When monoclinic Ta$_{2}$V$_{4}$Ge$_{3}$C$_{3}$ (C2/c, no. 15) is calculated with r2SCAN, the mean Bader charge (Ta) is 1.56 e, the mean Bader charge (V) is 1.26 e, the mean Bader charge (Ge) is -0.85 e and the mean Bader charge (C) is -1.87 e.
We ran r2SCAN on orthorhombic Zr$_{3}$Co (Pnma, no. 62) and found that its mean Bader charge (Zr) is 0.70 e and its mean Bader charge (Co) is -2.10 e.
When tetragonal NbNiAuZn (P4mm, no. 99) is calculated with r2SCAN, the mean Bader charge (Nb) is 0.96 e, the mean Bader charge (Ni) is -0.57 e, the mean Bader charge (Au) is -0.71 e and the mean Bader charge (Zn) is 0.32 e.
When monoclinic monopotassium phosphate (Cc, no. 9) is calculated with r2SCAN, the mean Bader charge (K) is 0.90 e, the mean Bader charge (H) is 0.67 e, the mean Bader charge (P) is 3.87 e and the mean Bader charge (O) is -1.52 e.